DFT results

## hexagonal RaAl(BO3)F2 (P6_3/m)
r2SCAN results
CBM effective mass: 0.42 m₀

## orthorhombic SrSnOTe (Pnma)
r²SCAN+rVV10 results
ΔE(VB1–VB2): 0.13 eV

## orthorhombic Sc2CuSe (Cmcm)
r2SCAN results
bulk modulus B: 90 GPa

## monoclinic BaSn2O3 (C2/c)
r2SCAN results
elastic stiffness constant C46: -1.5 GPa

## tetragonal Cs2CoNpO6 (I4/mmm)
HSE06 results
calculated E_g^dir: 2.04 eV
bandgap calculated with spin–orbit coupling (SOC): 1.94 eV

## C8H6Cd2I4N4 (P21/c)
HSE06 results
calculated VBM–CBM gap: 2.4 eV

## monoclinic Nd7S6Cl9 (P2/c)
r²SCAN+rVV10 results
electron DOS mass m_de: 2.9 m₀
conduction band effective density of states N_c at 300 K: 1.2e+20 per cm³
energy difference between the first and second conduction bands: 0.07 eV
effective mass of holes: 1.3 m₀
hole density-of-states effective mass: 2.9 m₀
effective density of states in the valence band at 300 K: 1.3e+20 per cm³

## monoclinic lithium titanium pyrophosphate (LiTiP2O7) (P2_1)
r²SCAN+U results
effective density of states in the valence band at 300 K: 1e+21 per cm³
spacing between the uppermost valence band and the next one of like spin: 0.00 eV
energy offset to the valence-band maximum of the other spin channel: 2.55 eV

## rhombohedral CsNiP3O9 (R3)
HSE06 results
magnitude of the largest Ni magnetic moment within atomic spheres: 1.76 μB

## Pr3Si6N11 (P4bm)
r2SCAN results
formation enthalpy: -1.5 eV/atom

## Zr7In3N2 (Cmmm)
r2SCAN results
real part of the dielectric constant at a wavelength of 633 nm: 8.2
absorptive part ε_2 of the complex permittivity for 633 nm light: 21

## Ra3MgNb2O9 (P-3m1)
r2SCAN results
first-neighbor distance r(Nb–O): 1.93 Å
first-neighbor distance r(Mg–O): 2.17 Å
first-neighbor distance r(Ra–O): 2.92 Å

## tetragonal Ca2MnIr3Si4 (P-4m2)
r2SCAN results
mean Bader basin volume V_Bader of Ca: 12.5 Å³
mean Bader basin volume V_Bader of Mn: 12.8 Å³
mean Bader basin volume V_Bader of Ir: 26.0 Å³
mean Bader basin volume V_Bader of Si: 13.0 Å³

## cubic Rb4CaU3O12 (Im-3m)
r2SCAN results
number of electrons in occupied 2p states per O atom: 4.7
occupied O 2p band centre relative to the VBM: -1.84 eV

## orthorhombic BaAuZn (Immm)
r2SCAN results
orbital-resolved DOS at E_F for Ba 5d (eV⁻¹ per Ba atom): 0.84
orbital-resolved DOS at E_F for Au 5d (eV⁻¹ per Au atom): 0.049
orbital-resolved DOS at E_F for Zn 3d (eV⁻¹ per Zn atom): 0.005

## tetragonal Pd7AuGe2 (I4/mmm)
r2SCAN results
mean Bader basin volume V_Bader of Pd: 16.8 Å³
mean Bader basin volume V_Bader of Au: 18.0 Å³
mean Bader basin volume V_Bader of Ge: 12.5 Å³

## monoclinic YMn2AlO2(BO3)2 (Pc)
r²SCAN+U results
electron m* at 2° relative to the a axis: 0.42 m₀
electron mass 2° off the ab-plane normal: 0.60 m₀
electron effective mass m_e* along the b direction: 0.61 m₀

## tetragonal PtAl4Si (P4/mmm)
r2SCAN results
first-neighbor distance r(Pt–Al): 2.53 Å
first-neighbor distance r(Al–Si): 2.60 Å

## dolomite-type CaCo(CO3)2
r²SCAN+U results
electron DOS mass m_de: 6.4 m₀
conduction band effective density of states N_c at 300 K: 4e+20 per cm³
ΔE to next CB (same spin): 0.87 eV
effective mass of holes: 3.2 m₀
hole density-of-states effective mass: 6.1 m₀
effective density of states in the valence band at 300 K: 3.8e+20 per cm³

## Sn3Sb2As (I4/mmm)
r²SCAN+rVV10 results
width of the photon-energy range with hyperbolic dispersion: 0.00 eV
mean imaginary dielectric constant ε₂ due to interband transitions at wavelengths of 800 to 2500 nm: 52

## hexagonal lithium monoboride (LiB) (P6_3/mmc)
r2SCAN results
width of the photon-energy range with hyperbolic dispersion: 3.63 eV
mean imaginary dielectric constant ε₂ due to interband transitions at wavelengths of 800 to 2500 nm: 21

## rhombohedral Ba5Sr24 (R3m)
r2SCAN results
formation enthalpy: 0.0 eV/atom

## tetragonal Sr5Ag3 (I4/mcm)
r2SCAN results
calculated VBM–CBM gap: 0.0 eV

## monoclinic K2CeUN4 (P2/m)
r2SCAN results
valence-band hole effective mass at an angle of 14° to a: 0.63 m₀
effective hole mass parallel to b: 3.3 m₀
m_h at 14° to the (001) plane normal: 6.0 m₀

## tetragonal Ca2YAg (P4mm)
r2SCAN results
average partial charge on calcium by Bader partitioning: 0.90 e
average partial charge on yttrium by Bader partitioning: 0.27 e
average partial charge on silver by Bader partitioning: -2.06 e

## tetragonal Rb2BrF (P4/nmm)
HSE06 results
calculated E_g^dir: 5.57 eV
bandgap calculated with spin–orbit coupling (SOC): 5.41 eV
calculated min. direct gap (incl. SOC): 5.41 eV

## triclinic Fe5Co2 (P-1)
r²SCAN+SOC results
MCA constant: 0.091 MJ/m³
E_MAE: 0.0065 meV per magnetic atom
anisotropy field B_a: 0.093 T
magnetic hardness parameter κ: 0.14
upper bound on (BH)_max: 176 kJ/m³
magnetization due to electron spin: 2.48 T

## GeMoTe6 (C2/m)
r²SCAN+rVV10 results
Ge-site V_zz: -11.6 ×10²¹ V/m²
(V_xx − V_yy)/V_zz at the Ge site: 0.12
size of the Ge NMR quadrupolar coupling C_Q: 54.8 MHz
position of the highest-frequency peak in the germanium NQR spectrum: 9.12 MHz
Mo-site V_zz: -2.20 ×10²¹ V/m²
(V_xx − V_yy)/V_zz at the Mo site: 0.00

## rhombohedral CsRbHCl (R3m)
r²SCAN+rVV10 results
hole eff. mass (ab plane): 7.3 m₀
m_h* along c: 44 m₀

## cubic K2GdIrO6 (Fm-3m)
r2SCAN results
first-neighbor distance r(Ir–O): 1.89 Å
first-neighbor distance r(Gd–O): 2.26 Å
first-neighbor distance r(K–O): 2.94 Å

## monoclinic Mn4RhS8 (C2/m)
r2SCAN results
maximum sphere-projected spin moment: 3.63 μB

## orthorhombic BaLaAuO3 (Cmcm)
r2SCAN results
Ba-site V_zz: -4.12 ×10²¹ V/m²
(V_xx − V_yy)/V_zz at the Ba site: 0.18
size of the Ba NMR quadrupolar coupling C_Q: 23.5 MHz
position of the highest-frequency peak in the barium NQR spectrum: 11.8 MHz
La-site V_zz: 21.8 ×10²¹ V/m²
(V_xx − V_yy)/V_zz at the La site: 0.55